* tetragonal ZnF2 in P4_2/nmc, No. 137: DFT-r2SCAN theoretical VBM–CBM gap 4.50 eV; vs observed: ZnF2 (P42/mnm): band gap 7.0 eV
* orthorhombic Sr3Sn4 in Cmcm, No. 63: DFT-r2SCAN atomic volume 33.3 Å3/atom
* rhombohedral Sc2Fe3Co in R-3m, No. 166: DFT-r2SCAN atomic volume 14.5 Å3/atom
* rhombohedral CsNiAsO4 in R-3, No. 148: r2SCAN+U magnetization M 0.00 μB/atom
* Al7S10 in R32: DFT-r2SCAN mean Al Bader volume 5.6 Å³, mean S Bader volume 34.0 Å³
* orthorhombic Ca4PdGe3 in Pmm2, No. 25: DFT-r2SCAN B_0 49 GPa
* tetragonal Ba3Y2O6 in I4/mmm, No. 139: DFT-r2SCAN density of states effective mass for electrons 2.3 mₑ, 300 K effective density of conduction-band states N_C 8.7e+19 cm^-3, energy offset of the second conduction band from the first 1.93 eV, effective mass of a hole (m*_h) 1.7 mₑ, hole DOS effective mass 2.7 mₑ, N_V (300 K) 1.1e+20 cm^-3
* La3Ga2AlO9 in P-3m1: DFT-r2SCAN band-gap shift per unit pressure 10.5 meV/GPa, theoretical band-gap deformation potential dE_g/d ln V -2.13 eV, theoretical derivative of the smallest direct gap with respect to ln V -1.29 eV, modulus of hydrostatic compression 204 GPa